Computed values

Q: What does rVV10 give for WTiSe3Te in P3m1 (remark: without LO-TO splitting)?
A: The top optical phonon is 305 cm-1.

Task: estimate the PET-OMat-S (machine-learned potential) result for AgCuIn2Te4 in I-42m (+1% biaxial strain in the (001) plane) (remark: without LO-TO splitting).
Answer: top optical phonon 161 cm-1

Q: What does PBEsol give for tetragonal Bi2O2Se in I4/mmm, No. 139 (remark: without LO-TO splitting)?
A: The top optical phonon is 431 cm-1.

Task: estimate the PET-OMat-S (machine-learned potential) result for HfAuAg2 in I4/mmm (remark: without LO-TO splitting).
Answer: top optical phonon 160 cm-1

Q: What does EAM (force field) give for rhombohedral CoNi3 in R-3m, No. 166 (+1.6% equibiaxial strain in (0001)) (remark: without LO-TO splitting)?
A: The top optical phonon is 307 cm-1.

Task: estimate the HSEsol result for tetragonal TlPd5As in P4/mmm, No. 123 (remark: without LO-TO splitting).
Answer: top optical phonon 243 cm-1

Q: What does WC give for BaMgAu in P4/nmm (remark: doubtful: it relaxed to a cell whose proportions differ from the given one's by over 8%; without LO-TO splitting)?
A: The top optical phonon is 252 cm-1.

Task: estimate the PET-OMat-S+D3(BJ) (machine-learned potential) result for trigonal SrCa2S3 in P-3m1, No. 164 (remark: without LO-TO splitting).
Answer: top optical phonon 312 cm-1

Q: What does r2SCAN give for tetragonal Nb2Co in I4/mmm, No. 139 (remark: without LO-TO splitting)?
A: The top optical phonon is 225 cm-1.

Q: What does GFN1-xTB (tight binding) give for In3BN4 in P-43m (remark: without LO-TO splitting)?
A: The top optical phonon is 661 cm-1.

Task: estimate the PBEsol result for cubic ScNbV4 in F-43m, No. 216 (remark: without LO-TO splitting).
Answer: top optical phonon 282 cm-1

Task: estimate the HSE06 result for monoclinic InSn3C3N in Pm, No. 6 (remark: without LO-TO splitting).
Answer: top optical phonon 679 cm-1